First-principles data

We ran HSE06 on Rb2Pa(PO4)2 [P-3] and found that its theoretical band gap is 3.2 eV.

We ran r²SCAN on Ca12AgZn6 [Im-3] and found that its formation energy from the elements is -0.1 eV/atom.

When RbClF4 [I4/mcm] is calculated with r²SCAN, the in-plane (ab) electron effective mass is 2.1 m_0 and the effective electron mass in the c direction is 1.9 m_0.

When KTl2UCl8 [P2/m, #10] is calculated with r²SCAN+rVV10, the uranium site moment is 1.10 μ_B.

When Fe4CoNi7 [P-1, #2] is calculated with r²SCAN, the density of states at the Fermi level is 0.61 per eV per atom.

When CePaN2Te [I4mm] is calculated with r²SCAN shifted to the HSE06 gap, the index of refraction at 589 nm for light polarized perpendicular to the c-axis is 2.13 and the refractive index at 589 nm for light polarized along c is 1.74.

When CaIn3Bi2 [C2/c, #15] is calculated with r²SCAN+rVV10, the PDOS(EF) of calcium 3d orbitals per eV per atom of Ca is 0.22, the PDOS(EF) of indium 5s orbitals per eV per atom of In is 0.088, the PDOS(EF) of indium 5p orbitals per eV per atom of In is 0.23, the PDOS(EF) of bismuth 6s orbitals per eV per atom of Bi is 0.039 and the PDOS(EF) of bismuth 6p orbitals per eV per atom of Bi is 0.30.

We ran r²SCAN+rVV10 on Rb4Cu2SbP [Amm2, #38] and found that its minimum copper–phosphorus bond distance d_min is 2.20 Å, its minimum copper–antimony bond distance d_min is 2.52 Å, its closest Rb–Rb contact distance is 3.40 Å and its minimum rubidium–phosphorus bond distance d_min is 3.51 Å.